First-principles data

* (001)-oriented La2Pd2Au3 surface [C2/m], 6.7-Å-thick slab: HSEsol work function 4.61 eV